{"formula": "Rb4BeP2", "sg": "#166", "xc": "GGA-PBEsol", "calculated Eg [eV]": 0.95}